Calculated properties

Within r²SCAN+rVV10 with HSE06 band edges, the V_Te defect in Zn₄TeSe₃ (P4̄3m, no. 215) (growth conditions giving the lowest defect formation energy) (remark: further charges may be stable) is found to have a formation energy with Fermi level at valence band top (charge +2) of 0.30 eV, a formation energy with Fermi level at valence band top (charge +1) of 1.70 eV, a formation energy with Fermi level at valence band top (charge 0) of 2.30 eV, a formation energy with Fermi level at valence band top (charge -1) of 4.27 eV and a formation energy with Fermi level at valence band top (charge -2) of 6.09 eV.
β-nickel oxalate(001) surface (top layer O, then O and C) was studied in r²SCAN+U, where its outer atoms move out from slab middle (O) equals -0.01 Å.
Within r²SCAN+U, the (0001) surface of CoTiO3 (R-3) (ending in Co over 3 O, from the bulk band edges) is found to have an electron affinity of 2.53 eV.
The (10-1) surface of Sr3AlN3 (P21/c) (ending in 2 Sr over SrAl) was studied in DFT (r2SCAN), where its surface energy equals 0.96 J/m2.
Within DFT (r2SCAN), PtBa(101̄1) surface (P6₃/mmc, no. 194) (top layer half a plane of Pt, then Ba) is found to have a surface energy of 0.74 J/m2.
PtMgLa(101̄0) surface (P6̄2m, no. 189) (top layer La, then Pt) was studied in DFT (r2SCAN), where its tensile surface stress averaged over directions equals 0.5 N/m.
The Zr_Al-Si_Al complex in aluminum nitride was studied in PBE0 (remark: the host may rearrange around Si_Al–Zr_Al(-1)), where its transition level above valence band (0/-1) equals 5.37 eV.
InCu₂O₄(110) surface (I4₁/a, no. 88) (top layer O, then 2 Cu) was studied in DFT (r2SCAN), where its work function equals 5.94 eV.